Simulation summary

compound  case  functional  remark  lower limit of log_10[R_uptake(Mo(110))/R_uptake(Si3N4)] at 150 °C  lower limit of log_10[R_uptake(Mo(110))/R_uptake(Si3N4)] at 250 °C  lower limit of log_10[R_uptake(Mo(110))/R_uptake(Si3N4)] at 350 °C  upper bound on log10 of the uptake-rate ratio, Mo(110) to Si3N4, at 150 °C  upper bound on log10 of the uptake-rate ratio, Mo(110) to Si3N4, at 250 °C  upper bound on log10 of the uptake-rate ratio, Mo(110) to Si3N4, at 350 °C
bare Mo(110) versus amorphous Si3N4 with 4.3 NH2 and 4.3 NH per nm²  initial uptake of Mo(C6H6)2 after the inhibitor acetylacetone (enol) (100 Pa; a layer with a one-molecule gap in each cell wherever it stays), precursor at 10 Pa  transition-state theory on r2SCAN+rVV10 (no better than guessing on published processes)  this method missed its lab check on sticking probabilities; first steps on ideal surfaces, not a film's selectivity; one patch of a glass that a learned potential made; the limits are for a further step that takes 1 s or no time; the slab has a lower form; this approach missed its lab check on selectivity; uptake on Mo(110) is rough; uptake on Si3N4 may be too low  -4.3  -3.4  -2.8  -0.6  -0.6  -0.6